{"formula": "ZrIrSi", "sg": "P-62m", "xc": "PET-MAD-S 1.6 (machine-learned potential)", "enthalpy of formation [eV per atom]": -1.06}
{"formula": "In5AlP5As", "sg": "P3m1", "xc": "vdW-DF-C09", "remark": "doubtful: it includes the strain energy of another functional's geometry", "enthalpy of formation [eV per atom]": -0.22}
{"formula": "yttrium aluminum silicide YAlSi2", "sg": "P-3m1", "xc": "LDA", "enthalpy of formation [eV per atom]": -0.51}
{"formula": "Pt3Fe4 intermetallic", "sg": "I4/mmm", "xc": "GAM", "remark": "doubtful: it includes the strain energy of another functional's geometry", "enthalpy of formation [eV per atom]": -0.11}
{"formula": "BaMnWO6", "sg": "P312", "xc": "r2SCAN", "enthalpy of formation [eV per atom]": -2.56}
{"formula": "Cr4TiC5", "sg": "R-3m", "xc": "r2SCAN+rVV10", "remark": "doubtful: it includes the strain energy of another functional's geometry", "enthalpy of formation [eV per atom]": -0.18}
{"formula": "Be2Sn2P3Bi", "sg": "C2", "xc": "PET-OMAD-S (machine-learned potential)", "enthalpy of formation [eV per atom]": -0.09}
{"formula": "UCo2Ge2", "sg": "I4/mmm", "xc": "rVV10", "enthalpy of formation [eV per atom]": -0.31}
{"formula": "ordered SnS0.75Te0.25", "sg": "C2/c", "xc": "vdW-DF-cx", "remark": "doubtful: it includes the strain energy of another functional's geometry", "enthalpy of formation [eV per atom]": -0.54}
{"formula": "Zr6C3N2", "sg": "C2/m", "xc": "BEEF-vdW", "remark": "doubtful: it includes the strain energy of another functional's geometry", "enthalpy of formation [eV per atom]": -1.22}
{"formula": "In4Bi intermetallic", "sg": "C2/m", "xc": "RPA@r2SCAN", "remark": "doubtful: it includes the strain energy of another functional's geometry", "enthalpy of formation [eV per atom]": 0.02}
{"formula": "Ge3As2Sb", "sg": "C2/m", "xc": "PBEsol+D3", "remark": "doubtful: it relaxed to a cell whose proportions differ from the given one's by over 8%", "enthalpy of formation [eV per atom]": 0.01}
{"formula": "BaRa2Al3Si3H3", "sg": "R3", "xc": "r2SCAN", "enthalpy of formation [eV per atom]": -0.48}
{"formula": "zirconium selenide ZrSe", "sg": "P-62m", "xc": "SCAN", "remark": "doubtful: it includes the strain energy of another functional's geometry", "enthalpy of formation [eV per atom]": -1.16}
{"formula": "Cu9InSn2 intermetallic", "sg": "P4/mmm", "xc": "PET-OMat-S (machine-learned potential)", "enthalpy of formation [eV per atom]": 0.04}
{"formula": "orthorhombic PdSi", "xc": "rev-vdW-DF2", "enthalpy of formation [eV per atom]": -0.53, "measured": "formation enthalpy = -57.8 kJ/mol"}